Computed values

1. the reaction CH3OH* → CH3O* + H* on Rh(111) precovered with 3.0 PF3 per nm², 1.01 nm² cell: RPBE//rev-vdW-DF2 (remark: not checked against measurements) reaction energy at infinite separation of the adsorbed species 0.11 eV
2. the gas-phase oxidative addition Ir(EtCp) + GeH4 → IrH(EtCp)(GeH3): ωB97X-D3(BJ) Hirshfeld charge on Ir in the product 0.08 e
3. Ga dangling bond (backed by three As) with Ge in place of the Ga near the interface of Al2O3 on In0.5Ga0.5As(110), 0.8-Å depth in In0.5Ga0.5As relative to interface 2, where the lower (110) face of In0.5Ga0.5As meets Al2O3: DFT-r2SCAN (remark: one site in one model; not checked against measurements) passivation reaction energy (negative if exothermic) exchanging atoms with Ge and α-Ga (Fermi level at mid-gap of In0.5Ga0.5As) 0.95 eV
4. amorphous In-Ga-Zn-O (In:Ga:Zn = 4:1:1), Ga atom (bonded to 5 O; 2.64 Å from the defect) at an O vacancy holding one H (charge -1; as H on metal; the missing O was bonded to 3 In and 1 Zn; nearest metals In at 1.9 Å, Zn at 2.2 Å, In at 2.3 Å, In at 2.5 Å and Ga at 3.2 Å): DFT-r2SCAN (remark: such values missed their lab check; a learned potential made the glass; it may ionize in a larger cell; metals trap two of the electrons, and in HSE06 such forms are almost never as stable as charge +1) ⁷¹Ga quadrupolar coupling constant C_Q 23.4 MHz, quadrupolar asymmetry parameter ηQ 0.20
5. free-standing HfO2 slab (parent phase: polar orthorhombic Pca21, orientation: (101), cation layers: 8), Ps along c, 2 × (F⁻ adsorbed on the + face, F replacing O on the − face) per cell of area 36 Å²: PBEsol on r2SCAN+rVV10 geometries (remark: not checked against measurements; includes the effect of the field from its faces' net charge; the bare film is only metastable; it may have no barrier to the lower form; only metastable) reaction energy per pair of surface charges added to the bare film, consuming HF and releasing H2O (negative = favorable) -2.723 eV
6. OsAl in Pm-3m, Hf migration by the vacancy mechanism, starting from Hf on Os's site and a vacancy of Os, whose lowest pair has Hf moved to Al's site: optB86b-vdW on r2SCAN geometries (remark: not checked against measurements; the host rearranges differently round the pair and the lone vacancy) solute–vacancy binding energy (positive = attractive) 0.52 eV
7. gas-phase dissociative ionization e⁻ + Ta(CH2SiMe3)Cl4 → TaCl4 + CH2SiMe3⁺ (rearranged) + 2 e⁻: r2SCAN-D4//ωB97X-D3(BJ) (remark: not checked against measurements) Eth (thermochemical, 0 K) 9.06 eV
8. grain boundary diffusion of N along the Σ5 (210)[001] symmetric tilt grain boundary in fcc Cu: RPBE (remark: the same calculation in r2SCAN missed its lab check) relative energy of substitutional N, referenced to the most stable N state there 0.41 eV, interstitial nitrogen energy relative to the most stable nitrogen state there 0.00 eV
9. ordered Ge0.25Si0.75 in No. 115, Cd_Si center, ordered alloy, host site 2g (neighbors: 2 × Si, 2 × Ge, ⟨d⟩ = 2.38 Å): DD-RSH-CAM (remark: a charge may not be stable; may be too deep; this method missed its lab check) E_CBM - E(−1/−2) 0.10 eV
10. H3O⁺-mediated hydrolysis of the Si–C bond of the SiC or SiCO model cluster Si(OH)3-CH2Si(OH)3 in water, 3 additional explicit water molecules, 1 M etchant, dissociative pathway: LC-ωPBE-D3(BJ)/SMD//B3LYP-D4 (remark: this method missed its lab check; probably too high, as the hydronium must stay beside the bond) Gibbs free energy barrier at 25 °C (largest rise from the reactants or any preceding minimum) 166.1 kJ mol⁻¹, log10 of the reaction rate per bond in 1/s from the Eyring equation at 25 °C with 1 M etchant -16.3
11. Ga_Si near the SiO2/Al0.25Ga0.75N heterointerface on the polar faces, 5.8 Å into amorphous SiO2 from interface 2 (N face, (000-1), of Al0.25Ga0.75N), site bonded to 4 O: DFT-HSE06 (remark: one site in one model; includes a wider rearrangement of the stack; involves a charge at which the stack's own anions bond to each other; this method missed its lab check) spacing of the (q/q−1) and (q+1/q) charge transition levels, U_eff = ε(q/q−1) − ε(q+1/q), at q = 0 -0.20 eV
12. amorphous In-Ga-Zn-O (In:Ga:Zn = 4:2:3), O atom (neighbours Ga at 1.81 Å (which has 4 O), Zn at 1.91 Å (4 O), In at 2.24 Å (5 O); 3.52 Å from the defect) at an O vacancy holding one H (charge -1; as H on metal; the missing O was bonded to 2 In and 2 Zn; nearest metals In at 1.7 Å, In at 2.1 Å, Zn at 2.3 Å, Zn at 2.3 Å and In at 3.2 Å): HSE06 on r2SCAN geometries (remark: such values missed their lab check; a learned potential made the glass; metals trap two of the electrons, and in HSE06 such forms are almost never as stable as charge +1) ¹⁷O C_Q 5.43 MHz, quadrupolar asymmetry parameter ηQ 0.08
13. amorphous indium zinc oxide with an atomic In:Zn ratio of 5:1, O atom (neighbours Zn at 2.03 Å (which has 5 O), In at 2.20 Å (5 O), In at 2.23 Å (5 O), In at 2.32 Å (6 O)), undefected host, quenched structure no. 4, broadening width 1 eV, energies corrected to reproduce the experimental peak in ZnO: r2SCAN with a full core hole (remark: not checked against measurements; a learned potential made the glass) σ_peak (O K-edge absorption, 1st of 4 peaks) 0.94 Mb, oxygen K-edge photoabsorption cross section at peak 2 of 4 0.70 Mb, O K-edge XANES peak cross-section (peak 3 of 4) 0.80 Mb, σ_abs at the 4th of 4 O K-edge maxima 0.42 Mb
14. As dangling bond (backed by two Ga and one As) with Se in place of the As near the interface of Al2O3 on As-terminated GaAs(001), 1.2 Å into GaAs from its As-terminated (001) underside, which forms interface 2 with Al2O3: HISS (remark: one site in one model; shallow levels aren't counted) q(EF = E_VBM), GaAs 0.00 e, stable charge state at the CBM of GaAs -2 e
15. gas-phase dissociative ionization e⁻ + MnCp(CO)2(NH3) → Mn(CO)2(NH3)⁺ + Cp + 2 e⁻: B2GP-PLYP-D3(BJ)//ωB97X-D3(BJ) (remark: not checked against measurements; spin-contaminated) Eth (thermochemical, 0 K) 10.64 eV
16. InN(0001) surface with hydrogen adatoms, reaction Ga(C2H5)3(g) + H* → Ga(C2H5)2* + C2H6(g) (exchange with a surface group; the molecule's C atom bonds to the surface group's H atom, and the rest of the molecule stays on the surface) at a surface In atom, H on 3 of every 4 surface atoms, 1.30 nm² slab cell: RPBE//r2SCAN+rVV10 (remark: not checked against measurements) binding energy before reaction (negative if bound) 0.06 eV, ΔE_rxn from the separated reactants to the separated products -1.08 eV, reaction energy ΔE, separated reactants → adsorbed products (before desorption) -0.94 eV, desorption energy of the gas-phase product -0.14 eV
17. a CuInP2S6-type monolayer of AgGaP2Se6, relaxed from a polar start: HSE06 on r2SCAN+rVV10 geometries (remark: not checked against measurements; it has no polar well) calculated Eg 1.8 eV
18. AlH(CH3)2* → AlH(CH3)* + CH3* on Cp-precovered (3.7 nm⁻²) Al/Ni-terminated NiAl(110), in-plane cell area 1.64 nm²: harmonic transition-state theory on rev-vdW-DF2 (remark: this method missed its lab check on clean surfaces' barriers; the barrier may be far too high, as the path may not begin at the reactant's lowest pose) log10 of the site-normalized backward rate constant in s⁻¹ at unit coverages, 300 °C 9.1
19. decomposition of SiI4* into SiI3* and I* over Ni/Si-terminated NiSi(010) (lattice constants ordered b < a < c): rev-vdW-DF2 (remark: this method missed its lab check; it probably has a faster way to split; an earlier saddle may be higher; a reactant or product has no intact minimum) apparent activation energy relative to the gas-phase reactant -2.75 eV
20. SnSSe (S-Sn-Se from the bottom) on PtSe2 bilayer sliding from AbC AbC to AbC BcA stacking, site order bottom to top, uppercase = anion, coherently strained layers: DFT (LDA) (remark: not checked against measurements; rough, as the gap is nearly or fully closed) change in the electrostatic potential discontinuity, top-side minus bottom-side vacuum -59.0 mV, switchable 2D polarization (half the absolute change in out-of-plane dipole moment per unit area) 0.261 pC/m, sliding energy barrier from AbC AbC stacking 49.69 meV per unit cell, sliding barrier normalized by interface area, out of AbC AbC stacking 4.221 meV Å⁻², Eb for sliding from AbC BcA stacking 24.67 meV per unit cell, peak interlayer shear stress out of AbC AbC stacking 1032 MPa
21. rutile SnO2, interstitial Mn (Mn_i) diffusion, path: the lowest for long-range travel along one line, charge +2: DD-r2SCAN (remark: the supercell may bias an open shell's anisotropy; not checked against measurements) ΔP_min, lowest principal value of the transition-state elastic dipole tensor less the orientational average of the ground-state one (P > 0 for expansion) 0.8 eV, middle eigenvalue of ΔP = P_saddle − ⟨P_ground state⟩, with ⟨ ⟩ the average over orientations (positive for lattice expansion) 0.8 eV, largest principal value of the saddle-point elastic dipole tensor relative to the orientationally averaged ground-state dipole tensor (positive for lattice expansion) 1.0 eV
22. one B atom + pristine 1L-MoS2 (1H phase, no substrate), at the transition state for permeation: r2SCAN+rVV10 (remark: the top may be in a higher spin state; the top is a crossing of two spin states, not a saddle) membrane deformation energy 1.45 eV, net magnetic moment 1 μB
23. HfB2 in No. 191, Nb diffusing by the vacancy mechanism, substitutional on the Hf site, paired with V_Hf: DFT-r2SCAN (remark: not checked against measurements; activation energies built on it missed their lab check) migration barrier within the (001) plane 7.05 eV, upper bound on the 3D migration barrier 9.05 eV, highest saddle-point energy for solute jumps, relative to the most stable solute–vacancy pair 7.05 eV
24. aqueous cleavage of the Si-Si bond of Si(OH)F-Si on an edge of a ten-atom silicon cage capped with H, as on a (100) face (a cluster model of silicon), by HF2⁻ with NH4⁺, microsolvated by 3 additional H2O, c(preassociated etchant) = 1 mol/L, associative path: LC-ωPBE-D3(BJ)/SMD//B3LYP-D4 (remark: this method missed its lab check) Gibbs energy change ΔG for forming the prereaction complex from the separated reactants at 25 °C 14.8 kJ mol⁻¹, ΔG‡(TS1) relative to separated reactants (Si–F formation + 2 H transfers, 25 °C) 37.6 kJ mol⁻¹, free energy of intermediate 1 (adduct) at 25 °C with respect to the separated reactants 16.5 kJ mol⁻¹, free energy of the Si–Si cleavage transition state TS2 at 25 °C relative to the reactants at infinite separation 66.5 kJ mol⁻¹, Gibbs energy of the 2nd intermediate with respect to the infinitely separated reactants at 25 °C (bond ruptured, new group attached to the centre) 55.6 kJ mol⁻¹, free energy of the product complex with respect to the isolated reactants at 25 °C -90.2 kJ mol⁻¹